DFT results

Within r²SCAN+rVV10, monoclinic NaRbAsS₃ (C2/m, #12) is found to have a conduction-band effective mass of 0.74 m0.
Within r²SCAN+rVV10, monoclinic Zr₃Cs₄Se₁₄ (C2/c, #15) is found to have a formation enthalpy of -1.23 eV atom⁻¹.